First-principles data

- Fe14CoNi (Cmmm): r2SCAN Bader partial charge averaged over Fe sites 0.05 e, Bader partial charge averaged over Co sites -0.25 e, Bader partial charge averaged over Ni sites -0.43 e
- La11Pt4Ga9 (Cmmm, No. 65): r2SCAN Bader partial charge averaged over La sites 1.30 e, Bader partial charge averaged over Pt sites -1.55 e, Bader partial charge averaged over Ga sites -0.90 e
- Ba2AlIr3O12 (R-3m): r2SCAN Bader partial charge averaged over Ba sites 1.69 e, Bader partial charge averaged over Al sites 2.60 e, Bader partial charge averaged over Ir sites 2.24 e, Bader partial charge averaged over O sites -1.06 e
- ScAgAuIn (F-43m, No. 216): r2SCAN Bader partial charge averaged over Sc sites 1.60 e, Bader partial charge averaged over Ag sites -0.58 e, Bader partial charge averaged over Au sites -1.31 e, Bader partial charge averaged over In sites 0.30 e
- Ba3O2(AsO4) (Cmc21): r2SCAN Bader partial charge averaged over Ba sites 1.60 e, Bader partial charge averaged over As sites 2.75 e, Bader partial charge averaged over O sites -1.26 e
- Ta3CSe3 (R-3, No. 148): r2SCAN+rVV10 Bader partial charge averaged over Ta sites 1.47 e, Bader partial charge averaged over C sites -2.10 e, Bader partial charge averaged over Se sites -0.77 e
- Ag4InGa (C2/m, No. 12): r2SCAN Bader partial charge averaged over Ag sites -0.13 e, Bader partial charge averaged over In sites 0.36 e, Bader partial charge averaged over Ga sites 0.16 e
- Sc3TiSb4 (Cmmm, No. 65): r2SCAN Bader partial charge averaged over Sc sites 1.57 e, Bader partial charge averaged over Ti sites 1.36 e, Bader partial charge averaged over Sb sites -1.51 e
- K2Re3C2N2Se5 (P21/c, No. 14): r2SCAN Bader partial charge averaged over K sites 0.88 e, Bader partial charge averaged over Re sites 0.80 e, Bader partial charge averaged over C sites 0.71 e, Bader partial charge averaged over N sites -1.48 e, Bader partial charge averaged over Se sites -0.53 e
- C10H15NO2 (P-1, No. 2): r2SCAN+rVV10 Bader partial charge averaged over C sites 0.09 e, Bader partial charge averaged over H sites 0.03 e, Bader partial charge averaged over O sites -0.63 e, Bader partial charge averaged over N sites -0.10 e
- Mn2SiO5 (Pnnm, No. 58): r2SCAN+U Bader partial charge averaged over Mn sites 1.89 e, Bader partial charge averaged over Si sites 3.32 e, Bader partial charge averaged over O sites -1.42 e
- Sr2ScO3Cl (P4/nmm, No. 129): r2SCAN Bader partial charge averaged over Sr sites 1.60 e, Bader partial charge averaged over Sc sites 2.01 e, Bader partial charge averaged over O sites -1.46 e, Bader partial charge averaged over Cl sites -0.83 e
- Au7Zn2Al (C2/c, No. 15): r2SCAN Bader partial charge averaged over Au sites -0.48 e, Bader partial charge averaged over Zn sites 0.67 e, Bader partial charge averaged over Al sites 2.01 e
- La2ZnNiO6 (C2/m): r2SCAN+U Bader partial charge averaged over La sites 2.16 e, Bader partial charge averaged over Zn sites 1.42 e, Bader partial charge averaged over Ni sites 1.52 e, Bader partial charge averaged over O sites -1.21 e
- KTiF4 (Pnma): r2SCAN+U Bader partial charge averaged over K sites 0.91 e, Bader partial charge averaged over Ti sites 2.21 e, Bader partial charge averaged over F sites -0.78 e
- Li2BaSbH (Cmcm, No. 63): r2SCAN Bader partial charge averaged over Li sites 0.86 e, Bader partial charge averaged over Ba sites 1.31 e, Bader partial charge averaged over Sb sites -2.20 e, Bader partial charge averaged over H sites -0.83 e
- Na3La3PaS8 (R-3m): r2SCAN+rVV10 Bader partial charge averaged over Na sites 0.87 e, Bader partial charge averaged over La sites 1.92 e, Bader partial charge averaged over Pa sites 2.23 e, Bader partial charge averaged over S sites -1.32 e
- K2AgUCl8 (P2/m): r2SCAN+U Bader partial charge averaged over K sites 0.88 e, Bader partial charge averaged over Ag sites 0.56 e, Bader partial charge averaged over U sites 2.55 e, Bader partial charge averaged over Cl sites -0.61 e
- CaZr2F10 (C2/c, No. 15): r2SCAN Bader partial charge averaged over Ca sites 1.74 e, Bader partial charge averaged over Zr sites 2.90 e, Bader partial charge averaged over F sites -0.75 e
- FeNiGaAl (F-43m, No. 216): r2SCAN Bader partial charge averaged over Fe sites -0.78 e, Bader partial charge averaged over Ni sites -1.05 e, Bader partial charge averaged over Ga sites 0.05 e, Bader partial charge averaged over Al sites 1.77 e
- HfNiRhCu (Pmmm, No. 47): r2SCAN Bader partial charge averaged over Hf sites 1.67 e, Bader partial charge averaged over Ni sites -0.47 e, Bader partial charge averaged over Rh sites -0.96 e, Bader partial charge averaged over Cu sites -0.24 e
- Ca2AsBr (C2/c): r2SCAN+rVV10 Bader partial charge averaged over Ca sites 1.46 e, Bader partial charge averaged over As sites -2.03 e, Bader partial charge averaged over Br sites -0.89 e
- YPSe2S2 (P-1): r2SCAN+rVV10 Bader partial charge averaged over Y sites 2.00 e, Bader partial charge averaged over P sites 0.98 e, Bader partial charge averaged over Se sites -0.57 e, Bader partial charge averaged over S sites -0.92 e
- K3Ag(SCN)4 (P21/c, No. 14): r2SCAN Bader partial charge averaged over K sites 0.87 e, Bader partial charge averaged over Ag sites 0.44 e, Bader partial charge averaged over C sites 0.56 e, Bader partial charge averaged over N sites -1.41 e, Bader partial charge averaged over S sites 0.09 e
- La2Ge2Se (R-3m, No. 166): r2SCAN+rVV10 Bader partial charge averaged over La sites 1.53 e, Bader partial charge averaged over Ge sites -0.83 e, Bader partial charge averaged over Se sites -1.40 e
- Cs2Mn3Te4 (Ibam, No. 72): r2SCAN+rVV10 Bader partial charge averaged over Cs sites 0.78 e, Bader partial charge averaged over Mn sites 0.90 e, Bader partial charge averaged over Te sites -1.07 e
- La2RuP (Amm2, No. 38): r2SCAN Bader partial charge averaged over La sites 1.28 e, Bader partial charge averaged over Ru sites -1.15 e, Bader partial charge averaged over P sites -1.42 e
- V2OF7 (Cm, No. 8): r2SCAN+U+rVV10 Bader partial charge averaged over V sites 2.41 e, Bader partial charge averaged over O sites -0.66 e, Bader partial charge averaged over F sites -0.59 e
- Pd5Zn (Cmmm, No. 65): r2SCAN Bader partial charge averaged over Pd sites -0.12 e, Bader partial charge averaged over Zn sites 0.59 e
- Ti4CoSi (P4/mcc, No. 124): r2SCAN Bader partial charge averaged over Ti sites 0.89 e, Bader partial charge averaged over Co sites -1.85 e, Bader partial charge averaged over Si sites -1.69 e
- Ag3ScF7 (Cm, No. 8): r2SCAN Bader partial charge averaged over Ag sites 0.98 e, Bader partial charge averaged over Sc sites 2.25 e, Bader partial charge averaged over F sites -0.74 e
- Hf2ZrAgN (P4/mmm, No. 123): r2SCAN Bader partial charge averaged over Hf sites 1.30 e, Bader partial charge averaged over Zr sites 1.37 e, Bader partial charge averaged over Ag sites -1.81 e, Bader partial charge averaged over N sites -2.16 e